Computed values

| Crystal | Space group | System | Theory | Remark | Result |
|---|---|---|---|---|---|
| reconstructed amorphous InGaZnO4 with OH | - | recoil ejection of Zn from the surface, Zn atom 1.66 Å below the topmost atom, with 4 Zn-O bonds to the surface, recoil along the outward surface normal, 1.16 nm² cell, 0 K | r²SCAN molecular dynamics | not checked against measurements; may be off, as the trajectory didn't conserve energy well; it passes close to another atom; a learned potential made the glass | threshold recoil energy for ejection of Zn as ZnO(OH) 14.6 eV |
| pristine (001) facet of C54-type TiSi2 | - | surface Ti atom (bonded to H and 7 Si, and to Si of the adsorbate; level with the adsorbate-free surface's top heavy atom) beside intact adsorbed SiH2(NHtBu)2, surface concentration Γ = 0.64 nm⁻² | r²SCAN+rVV10 | the thin slab distorts; the surface is metastable, as it has a lower form; at best metastable, as a reacted form is lower | length of the Ti–H bond 1.91 angstrom; length of the shortest titanium–silicon bond 2.57 angstrom; maximum Ti–Si bond length 2.94 angstrom; distance from surface Ti to the bonded Si atom of the adsorbate 3.06 angstrom |
| Si dangling bond back-bonded to two C and one O near the SiO2/3C-SiC(001) interface | - | 0.7 Å into the 3C-SiC from interface 1 | HSE06 | one site in one model; this method failed its lab check | vertical level above valence band of 3C-SiC (charge +1 to 0) 2.31 eV; Franck-Condon relaxation energy in charge state 0 after the vertical transition from +1 0.86 eV; vertical level above valence band of 3C-SiC (charge 0 to +1) 0.54 eV; Franck-Condon relaxation energy in charge state +1 after the vertical transition from 0 0.91 eV; mass-weighted distortion ΔQ (+1/0) 2.0 amu^½ Å |
| amorphous SiO2 with 1.4 free OH per nm² | - | ligand transfer O* + WOF4 → O-WOF3* + F*, which hands F to a top Si atom (originally bonded to 4 O), 1.45 nm² cell | ωB97M-V//r²SCAN+rVV10 | not checked against measurements; one patch of a glass that a learned potential made; the site is in a strained three-membered ring; the surface is metastable, as it has a lower form | energy of adsorption before the reaction step (negative if bound) -1.11 eV; energy change from the separated reactants to the product -2.05 eV; reaction energy ΔE = E(product) − E(separated reactants), most favorable site found -2.16 eV |
| monoclinic HfO2 | P21/c | Zr on Hf's site next to interstitial N, charge +2, spin 1/2, about C1 symmetry, nucleus: O with 1 N at 1.36 Å and 3 Hf at 2.24 to 2.43 Å, 1.36 Å from the atom with the most spin | HSE06 | - | l = 1 component of the spin population in the atom's PAW sphere 0.082 electrons |
| dissociation of adsorbed N2O into adsorbed N2 and O on Ru(0001) with 1.9 preadsorbed Cp ligands per nm² | - | slab area 1.59 × 10⁻¹⁴ cm² per cell | r²SCAN+rVV10//rev-vdW-DF2 | not checked against measurements | energy of reaction with all species adsorbed separately -2.79 eV |
| a-In-Ga-Zn-O (In:Ga:Zn = 1:3:2) containing an F_i defect | - | site where it relaxes to a fluoride ion in the -1 charge state, F coordinated to Zn (1.95 Å) and Ga (1.98 Å), Fermi level at the CBM, relative to ½F2 | HSE06 (relaxed in HSE06) | a learned potential made the glass; not checked against measurements; one site in one model | formation energy of the defect in the -1 charge state -3.49 eV |
| polar Pca2₁ phase of ZrO2 with 12.5 cat.% Al and compensating vacancies on 3.12% of O sites | - | (111) layer biaxially strained by +2%, one Zr28Al4O62 quasirandom cell, no configurational averaging | r²SCAN+rVV10 | the polar phase is strongly distorted | unit-cell volume per cation site 33.88 Å³; ⟨δ_polar⟩ of the anions from fluorite sites 0.160 angstrom; average in-plane stress (positive = tensile, negative = compressive) 3.8 GPa |
| GaN (gallium nitride) | - | gallium-site technetium, charge +2, spin 1, about C3v symmetry, nucleus: Ga with 4 N at 1.94 to 1.96 Å, 5.53 Å from the atom with the most spin, mean of 3 alike | r²SCAN on HSE06 geometries | the isotropic part lacks core polarization; in a test radical the isotropic part was over 25% off the all-electron value | isotropic hyperfine parameter a(⁶⁹Ga) 1.11 MHz; dipolar hyperfine coupling T(⁶⁹Ga) (A∥ = A_iso + 2T) 0.14 MHz |
| intermediate in the aqueous oxidation of the Si-Ge bond of Si(OH)2F-GeH3 (a cluster model of SiGe) by HO2⁻ | - | 3 further explicit waters, etchant at 1 mol/L, multistep oxidation; at this point: adduct | B3LYP-D4/C-PCM | - | Si(central)–Ge(leaving) bond length 2.419 angstrom |
| fluorinated (-111)-oriented slab of monoclinic ZrO2 with 18.0 × 10¹⁴ fluorine atoms per cm² | - | reaction Zr(CF3COO)2* + F* + CF3COOH(g) → Zr(CF3COO)3* + HF(g) at a top Zr atom (originally bonded to 6 F; already out on the surface, 6.4 Å from its lattice site), for a reconstructed variant of the surface, lateral cell area 1.33 nm² | RPBE//r²SCAN+rVV10 | not checked against measurements; includes a rearrangement of the surface; the surface has many rebuilt forms, and lower ones may exist; the surface is metastable, as it has a lower form | energy change on ligand uptake 0.50 eV |
| monoclinic HfO2(001) on amorphous SiO2 | - | Hf atom (bonded to 6 O at 2.03 to 2.15 Å; 2.3 Å from the defect's centre; 6.2 Å into the monoclinic HfO2 from the other interface) at an O vacancy (charge +2; 5.9 Å into the monoclinic HfO2 from the interface) in a stack | HSE06 | one small model of the interface | net charge on Hf from ground-state IAO population analysis 1.53 e |
| Mo3Al | Pm-3n, #223 | vacancy-mediated migration of Ca, Mo-site species + V_Mo pair, chemical-potential range cut off by elemental precipitation or spontaneous vacancies, stability against other compounds not imposed | r2SCAN | this method missed its lab check; an upper bound; diffusion in real samples may be far faster | activation energy of diffusion with equilibrium vacancies, Mo-rich 6.07 eV; activation energy of diffusion with equilibrium vacancies, Al-rich 5.72 eV |
| (0001)-oriented wurtzite-phase ZnO, surface-hydroxylated to 5.6 bridging OH groups/nm² | - | surface O atom (bonded to H and Zn, and to Ga of the adsorbate; 0.6 Å above the adsorbate-free surface's top heavy atom) beside the adsorbed product of the step O-H* + GaCl3 → O-GaCl2* + HCl, surface concentration Γ = 0.92 nm⁻² | r²SCAN+rVV10 | the slab has an unscreened polarization field; the product may have lower forms | length of the O–H bond 0.96 angstrom; length of the O–Zn bond 2.04 angstrom; distance from surface O to the bonded Ga atom of the adsorbate 1.90 angstrom |
| 2×1-reconstructed Si(100) slab with both atoms of every dimer singly H-terminated | - | O atom (in NO; bonded to N) of reacted NO (inserted into a surface Si-Si bond), surface concentration Γ = 0.85 nm⁻² | PBEsol ΔSCF on r²SCAN+rVV10 geometries | its lab check passed, but had no case like this; other products may be lower; less sure, as electrons probably drifted into a level that the hole pulls down; about the mean of a spin-split line | O 1s binding energy (referenced to the vacuum level of the adsorbate-free surface, calibrated to one measured line) 534.83 eV |
| 4H polytype SiC(11-20), adsorbed O coverage 3.7 nm⁻² on the initially clean surface | - | removal of one surface atom as CO2(g), periodic surface cell, 1.07 nm² in area | RPBE//r²SCAN+rVV10 | not checked against measurements; a lower structure may exist; a rebuilt layer, which a real surface needn't reach; an upper bound | E_rem, lowest value among the sites found, any ligands sourced from the surface 6.65 eV |
| a Ge dangling bond (backed by two Ge and one Si) near the interface of SiO2 on relaxed Si0.25Ge0.75(001) | - | 0.5 Å into the Si0.25Ge0.75 from interface 2, total charge 0, reaction: Ge• + HF → Ge-F + H | LC-ωPBE | one path at one site in one model; the released atom ends up bonded, not free; not checked against measurements | activation energy of the forward reaction 1.42 eV; energy of the transition state relative to the final state 1.72 eV; EFS − EIS -0.30 eV |
| SiH3CH3* → SiH2CH3* + H* over Si-terminated NiSi2(111) in the presence of 7.8 CO per nm² | - | slab area 1.15 × 10⁻¹⁴ cm² per cell | rev-vdW-DF2 | this method missed its lab check on clean surfaces' barriers; an adsorbed state may be short-lived; the layer has a lower arrangement that the search missed; the surface itself rearranges; the layer is metastable | Ea from the adsorbed reactant 0.52 eV |
| beta-Si3N4 | P63/m | Ge on Si's site next to Hf on Si's site, in its lowest form at each charge | HSE06 | the pair may not be bound; not checked against measurements | change in defect formation energy at -1.5% volumetric strain under hydrostatic deformation, charge state 0 392 meV; change in defect formation energy at +1.5% volumetric strain under hydrostatic deformation, charge state 0 -384 meV; change in defect formation energy at -2% biaxial strain in the (001) plane for charge state 0 644 meV; change in defect formation energy at +2% biaxial strain in the (001) plane for charge state 0 -698 meV; formation energy at -1% strain under [100] uniaxial stress relative to the unstrained crystal, charge state 0, energetically most favourable orientation 64 meV; formation energy at +1% strain under [100] uniaxial stress relative to the unstrained crystal, charge state 0, energetically most favourable orientation -158 meV |
| a-In-Ga-O (cation ratio In:Ga = 1:1) | - | Ga atom (bonded to 4 O at 1.84 to 1.87 Å), defect-free, melt-quenched sample 5 | r2SCAN | such values missed their lab check; a learned potential made the glass | ⁷¹Ga quadrupole coupling constant (C_Q) -18.9 MHz; quadrupolar asymmetry parameter ηQ 0.32 |
| interstitial H in the Si3N4/Si(111) interface region | - | 4.1 Å into Si from interface 2, 2 Si bonds at q = +1, 1 Si bonds at q = -1 | r2SCAN | one site in one model; one charge is only metastable; its depth differs with its charge; the same calculation in HSE06 missed its lab check | ε(0/-1) − E_VBM, Si 0.80 eV |
| non-crystalline Ga2O3 | - | Ga atom (bonded to 5 O; to 4 O without the defect; 2.79 Å from the defect) at an O vacancy holding one H (charge +1; as H on metal; the missing O was bonded to 3 Ga; nearest metals Ga at 1.6 Å, Ga at 2.8 Å, Ga at 3.0 Å, Ga at 3.1 Å and Ga at 3.3 Å) | r2SCAN | such values missed their lab check; a learned potential made the glass | ⁷¹Ga quadrupole coupling constant (C_Q) 22.2 MHz; quadrupolar asymmetry parameter ηQ 0.59 |
| aqueous-phase Si–N bond cleavage of Si(SiH3)2(NH2)–NHSiH3 (Si-rich nitride cluster) by OH⁻ ion | - | extra explicit waters: 3, etchant: 1 M, mechanism: associative | ωB97M-V/SMD//B3LYP-D4 | this method missed its lab check; ωB97M-V's Si-N barriers are far below those from measured etch rates | gas-phase electronic contribution to the activation free energy at 25 °C -94.5 kJ mol⁻¹; continuum solvation contribution to ΔG‡ at 25 °C 72.7 kJ mol⁻¹; ZPE correction to the activation free energy at 25 °C 14.9 kJ mol⁻¹; thermal enthalpy component of the free energy barrier at 25 °C -4.7 kJ mol⁻¹; entropic component of the activation free energy (−TΔS, 25 °C) 65.7 kJ mol⁻¹ |
| the reaction NiCl2* → NiCl* + Cl* on Ni/Si-terminated NiSi(111) precovered with 5.2 I per nm² | - | 1.16 nm² cell | harmonic transition-state theory on r²SCAN+rVV10//rev-vdW-DF2 | the same calculation in rev-vdW-DF2 missed its lab check on clean surfaces' barriers; the barrier may be too high, as the path starts above the reactants' lowest state; the saddle has no imaginary mode on a rigid slab; the layer rearranges into a higher form than its reference, and a lower one may exist; any barrier to entering the layer is left out; the saddle is mainly another motion than the bond's breaking | log10 of the reactive sticking probability at 300 °C, assuming no blocking by the layer 0.0 |
| a (001) superlattice of anatase TiO2 and GeO2 | - | 2 and 1 cation planes in turn, stress-free, space group C2/c, the ideal anatase cell's axes a ≤ b | LDA | the same calculation in PBEsol on the r2SCAN+rVV10 structure missed its lab check | optical dielectric constant along the a axis 5.75; ε^∞_bb 5.75; ε∞ along c 5.59 |
| HfO2 with an interfacial layer of SiO2 on Si0.75Ge0.25(001) strained to match silicon | - | Si atom (bonded to 1 O at 1.65 Å, 1 Br at 2.25 Å, 1 Si at 2.31 Å and 1 Ge at 2.32 Å; bonded to the added Br; 0.8 Å into the Si0.75Ge0.25 from the Si0.75Ge0.25/SiO2 interface at the channel's upper face) at a Si dangling bond (backed by one Ge, one O and one Si) with added Br (charge 0; 0.2 Å into the Si0.75Ge0.25 from the Si0.75Ge0.25/SiO2 interface at the channel's upper face) in a stack | r²SCAN ΔSCF on HSE06 geometries | atoms' shifts narrowly missed their lab check; one small model of the interface; the alloy is an ordered stand-in; the frozen core made Si's shifts 12% too large in test molecules | Si 2p core-level shift relative to the same atom in the defect-free structure 0.60 eV |
| zinc-blende GaP | F-43m | O on P's site next to S on P's site, charge +1, spin 1/2, about Cs symmetry, nucleus: P with 4 Ga at 2.34 to 2.37 Å, 6.03 Å from the atom with the most spin | PBEsol on HSE06 geometries | this charge is never the stable one; the isotropic part lacks core polarization; in a test radical the isotropic part was over 25% off the all-electron value | isotropic component of the phosphorus-31 hyperfine tensor 20.8 MHz; b(³¹P) (A∥ = a + 2b) 4.45 MHz |
| GeO2(110) (rutile) with a fluorinated surface of 5.6 terminal and 5.6 bridging F per square nanometre | - | etch step *GeF2 + *O + HF(g) + H2O(g) → *GeF2-F + *O-H + H2O(g) (HF splitting its H-F bond over GeF2 and O, with H2O as the proton's relay), site Ge initially bonded to O at 1.84, 1.84, 1.86, 1.86 Å and F at 1.92, 1.92 Å, 1.07 nm² cell | r²SCAN+rVV10 | sensitive to the slab's thickness | ΔZPE for co-adsorption of both molecules prior to reaction 0.16 eV |
| corundum (Al2O3) | - | Co_Al, total magnetization (μB): 2 for q = 0, 3 for q = -1, metastable minimum for q = 0 | r2SCAN | a lower electronic state was found; from an extrapolated curve; such barriers missed their lab check, and real ones can be far lower | height of the crossing point above the initial-state minimum in the configuration coordinate diagram, hole capture at q = -1 0.30 eV |
| one Ca atom on free-standing monolayer 1T-SnS2 with one S vacancy in the upper face | - | where it lands from above | r²SCAN+rVV10 | - | QB(Ca) 1.49 e; Hirshfeld atomic spin moment, Ca 0.00 Bohr magnetons; M_tot 0.0 Bohr magnetons; minimum Ca–S distance 2.67 angstrom; minimum Ca–Sn distance 2.96 angstrom |
| 5-atom Sn cluster on the clean buckled-dimer Ge(100)-p(2×2) surface | - | most stable flat-lying geometry | r²SCAN+rVV10 | the flat form isn't level | shortest Sn-Sn distance in the cluster 2.97 angstrom; shortest distance to a surface Ge atom 2.69 angstrom; net Bader charge of the cluster 1.30 e; cluster net spin magnetic moment from Hirshfeld analysis 0.0 Bohr magnetons; metal–support adhesion energy of the whole cluster, with the free cluster held in its adsorbed shape (positive if bound) 10.41 eV |
| gaseous RuCp | - | name: (cyclopentadienyl)ruthenium | G0W0@ωB97X-D3(BJ)//ωB97X-D3(BJ) | not checked against measurements | binding energy of occupied level 7 counted down from the HOMO, degenerate levels counted once 9.6 eV; binding energy of occupied level 8 counted down from the HOMO, degenerate levels counted once 9.8 eV; binding energy of occupied level 9 counted down from the HOMO, degenerate levels counted once 12.6 eV; binding energy of occupied level 10 counted down from the HOMO, degenerate levels counted once 12.9 eV; binding energy of occupied level 11 counted down from the HOMO, degenerate levels counted once 13.8 eV; binding energy of occupied level 12 counted down from the HOMO, degenerate levels counted once 14.0 eV |